First-principles data

Q: What does r2SCAN meta-GGA give for CFe4 (I4/mmm)?
A: The D_calc is 7.29 g/cm^3, the energy above the lowest-energy combination of other phases is 150 meV per atom, the atomization energy per atom is 5.11 eV atom⁻¹ and the Fermi-level density of states is 0.67 per eV per atom.

In the lab, BN (cubic, F-43m) shows a density of 3.48 g/cm³ (theoretical full density). In the lab, BN (phase not stated) shows a cohesive energy of 6.68 eV per atom (tetrahedrally bonded form).
Q: What does r2SCAN meta-GGA give for boron nitride (Amm2)?
A: The D_calc is 1.55 g/cm^3, the energy above the lowest-energy combination of other phases is 99 meV per atom and the atomization energy per atom is 6.77 eV atom⁻¹.